{"compound": "PtAl₂", "space_group": "Fm3̄m, no. 225", "system": "sulfur trapped by the platinum vacancy", "method": "r2SCAN+rVV10 on rescaled r2SCAN geometries", "remark": "not checked against measurements; the lowest interstitial has a host atom off its site, which may take a high barrier to reach; in the undisturbed crystal it would dissolve less, bind to vacancies much more strongly and perhaps move faster", "log₁₀ c_v for 50% S trapping at 100 °C (c_v in vacancies per host atom)": -32.6, "log₁₀ c_v for 50% S trapping at 400 °C (c_v in vacancies per host atom)": -18.1, "log₁₀ c_v for 50% S trapping at 800 °C (c_v in vacancies per host atom)": -11.3}
{"compound": "TiSi₂", "space_group": "Fddd, no. 70", "system": "sulfur trapped by the titanium vacancy", "method": "DFT (r2SCAN)", "remark": "not checked against measurements; the lowest interstitial has a host atom off its site, which may take a high barrier to reach", "log₁₀ c_v for 50% S trapping at 800 °C (c_v in vacancies per host atom)": -10.8}
{"compound": "CoSi", "space_group": "P2₁3, no. 198", "system": "sulfur trapped by the silicon vacancy", "method": "RPBE on rescaled r2SCAN geometries", "remark": "not checked against measurements; the small cell strains the interstitial, raising its energy", "log₁₀ c_v for 50% S trapping at 100 °C (c_v in vacancies per host atom)": -89.1, "log₁₀ c_v for 50% S trapping at 400 °C (c_v in vacancies per host atom)": -49.5, "log₁₀ c_v for 50% S trapping at 800 °C (c_v in vacancies per host atom)": -31.1}
{"compound": "AuAl₂", "space_group": "Fm3̄m, no. 225", "system": "sulfur trapped by the gold vacancy", "method": "r2SCAN+rVV10 on rescaled r2SCAN geometries", "remark": "not checked against measurements; the lowest interstitial has a host atom off its site, which may take a high barrier to reach; in the undisturbed crystal it would dissolve less, bind to vacancies more strongly and perhaps move faster", "log₁₀ c_v for 50% S trapping at 100 °C (c_v in vacancies per host atom)": -46.7, "log₁₀ c_v for 50% S trapping at 400 °C (c_v in vacancies per host atom)": -26.2, "log₁₀ c_v for 50% S trapping at 800 °C (c_v in vacancies per host atom)": -16.7}